Computed values

- Ag8CdAl2 (C2/m), (51-1) surface, slab: large: BEEF-vdW, on RPBE's structures H2O adsorption energy (BEEF-vdW) -0.22 eV, NH3 adsorption energy (BEEF-vdW) -0.52 eV, H2O adsorption energy minus NH3 adsorption energy using the BEEF-vdW functional 0.302 eV
- C15 HfW2, (311)-oriented surface, slab: large: BEEF-vdW, on RPBE's structures H2O adsorption energy (BEEF-vdW) -0.92 eV, NH3 adsorption energy (BEEF-vdW) -1.29 eV, H2O adsorption energy minus NH3 adsorption energy using the BEEF-vdW functional 0.374 eV